- Sr4CaBi2O2 [P4/mmm]: PBEsol mean atomic volume 27.4 Å3/atom
- Ta2Ru3 [I4/mmm]: LDA (remark: doubtful: it includes the strain energy of another functional's geometry) ΔHf -0.19 eV atom⁻¹